First-principles data

Q: What does HSE06 give for a (11-20)-oriented surface of SrNiSi₂ (strontium nickel silicide) [R3m] (5.8 Å film)?
A: The density of states within about 0.2 eV of the Fermi level is 0.299 states/eV per atom.

Task: estimate the r²SCAN+D3(BJ)-ATM result for P_O (site 2 of 4) in CaTiGe₂O₇ [C2] (1 in 21) (remark: doubtful: it includes the strain energy of another functional's geometry).
Answer: substitution energy 6.17 eV

Q: What does HSE06 give for a (10-10)-oriented surface of Sc-Ru-Cu-Ga compound Sc₄RuCu₂Ga [R-3m] (3.9 Å film)?
A: The work function is 3.05 eV.

Q: What does rev-vdW-DF2 give for chalcopyrite cadmium germanium phosphide?
A: The calculated widest gap near the Fermi level is 0.761 eV and the calculated gap between filled and empty levels is 0.761 eV.
In the lab, it shows a band gap of 1.8 eV.

Q: What does PBEsol give for the Li-Ta-Co-Al compound LiTaCoAl [F-43m]?
A: The hole mass (harmonic mean over directions) is 0.455 m_e, the shear modulus (Hill average) is 109.9 GPa, the Young's modulus (Hill average) is 269.6 GPa, the elastic constant C11 is 279.9 GPa and the elastic constant C12 is 106.2 GPa.

Task: estimate the r2SCAN result for Sc₄PN₃ [Pm-3m].
Answer: volume 13.4 Å³/atom

Q: What does rev-vdW-DF2 give for S_Se (site 3 of 4) in RbSb₂Se₄ [P-1] (1 in 24)?
A: The substitution energy is -0.25 eV.

Task: estimate the LDA result for Ca₂MnTaO₆ (calcium manganese tantalum oxide) [P2₁/m] (remark: doubtful: it includes the strain energy of another functional's geometry).
Answer: energy of formation -3.23 eV/atom

Q: What does HISS give for a (110)-oriented film of Pd-Ni compound PdNi₄ (about 9 Å thick ({100} on the underlying cubic axes), with Pt for the outermost Pd) (remark: doubtful: the run may have ended in a false, metastable or unconverged electronic or spin state)?
A: The net moment is 0.76 μB/atom.

Q: What does GAM give for the Ag-Ni-Pd-Sn compound AgNiPd₃Sn [R3m]?
A: The energy of formation is -0.13 eV/atom.

Task: estimate the PET-MAD-S 1.6 (machine-learned potential) result for Ta3CuPd [Fmm2].
Answer: volume 16.1 Å³/atom

Task: estimate the GAM result for V_As⁰ (site 1 of 7) in InGa₅AlAs₇ (indium gallium aluminum arsenide) [R3m] (42-atom cell, from the pure elements) (remark: doubtful: it includes the strain energy of another functional's geometry).
Answer: defect formation energy 2.46 eV

Q: What does r²SCAN+D3(BJ)-ATM give for the (10-10) surface of Ca3Pd2In3Ge [P-62m] (13.1 Å film)?
A: The calculated band gap is 0.00 eV.

Task: estimate the r2SCAN result for a (11-20)-oriented surface of CdZn₂STe₂ [P3m1] (4.2 Å film).
Answer: calculated smallest direct gap 2.684 eV

Task: estimate the HSE06 result for a (001)-oriented surface of Au-In compound AuIn [Cmcm] (8.5 Å film).
Answer: density of states within about 0.2 eV of the Fermi level 0.379 states/eV per atom

Task: estimate the MACE-MPA-0 (machine-learned potential) result for In substituting for Sn in Ba3Sn2O7 [I4/mmm] (1 in 4).
Answer: substitution energy 1.54 eV

Task: estimate the PBEsol result for the Rh-Pt compound RhPt₂ [I4₁/amd].
Answer: volume 14.5 Å³/atom

Task: estimate the PBEsol result for a (10-11)-oriented film of Mg-Ag-Sn compound Mg₈Ag₆Sn (about 13 Å thick (on the ordered crystal's own axes), with Zn for the outermost Ag).
Answer: density of states within about 0.2 eV of the Fermi level 0.421 states/eV per atom

Q: What does HSE06 give for a (110)-oriented surface of Sc-Zr-Cu compound ScZr₃Cu₄ [P4/mmm] (4.5 Å film)?
A: The calculated band gap is 0.00 eV.

Task: estimate the r²SCAN+D3(BJ)-ATM result for Fr₄TeO₅ [I4].
Answer: calculated widest gap near the Fermi level 2.066 eV and calculated gap between filled and empty levels 2.066 eV

Q: What does HSE06 give for NaInSe2 [R-3m]?
A: The hole mass (harmonic mean over directions) is 0.567 m_e.

Q: What does r²SCAN+D4 give for a 2D form of CaO₄Cl₂ [Ccce] (2 layers)?
A: The ionization energy is 4.87 eV.

Q: What does HSE06 give for a neutral Y vacancy (site 1 of 2) in Y2Cu2GeSn [P3m1] (24-atom cell, from the pure elements) (remark: doubtful: it includes the strain energy of another functional's geometry)?
A: The defect formation energy is 3.82 eV.

Q: What does LDA give for Se_Li in lithium oxide [Fm-3m] (1 in 16) (remark: doubtful: it includes the strain energy of another functional's geometry)?
A: The substitution energy is 5.49 eV.

Q: What does HISS give for a (100)-oriented film of Th₂NSbO (about 10 Å thick, with Zr for the outermost Th)?
A: The calculated band gap is 0.00 eV.

Task: estimate the HSE06 result for Cd5ZnS6 [Pm].
Answer: calculated widest gap near the Fermi level 2.191 eV and calculated gap between filled and empty levels 2.191 eV

Task: estimate the r2SCAN result for IrAl3 [Cmcm].
Answer: lattice constant a 4.269 Å, lattice constant b 7.395 Å, lattice constant c 7.738 Å, density 7.428 g/cm³, mean distance to the nearest neighbour 2.509 Å and mean distance from Ir to its 11 nearest neighbours 2.660 Å

Q: What does r2SCAN give for V_Ga⁰ (site 2 of 3) in Ba₄Ga₃Ge (barium gallium germanide) [Pmm2] (32-atom cell)?
A: The density of states within about 0.4 eV of the Fermi level is 0.809 states/eV per atom.

Q: What does PBEsol give for the Ta-Nb-Ru compound TaNb₃Ru₁₂ [Im-3m]?
A: The calculated band gap is 0.00 eV.

Task: estimate the PBEsol result for Rb2SrSnTe4 [I-42m].
Answer: mean electron mass 0.36 m_e

Q: What does MS1 give for V_N⁰ (site 2 of 2) in Ga₃N₂P [R3] (24-atom cell)?
A: The calculated widest gap near the Fermi level is 0.615 eV and the calculated gap between filled and empty levels is 0.000 eV.

Task: estimate the r2SCAN result for B_N in pyrite-type GeN₂ [Pa-3] (1 in 16).
Answer: lattice constant a 4.727 Å, mean distance from the doped site to its nearest neighbour 1.410 Å and change in volume per atom 3.136 %